Simulation summary

formula; symmetry; functional; calculated E_g [eV]
Sc4Ir2Tl; R-3m; vdW-DF-C09; 0.00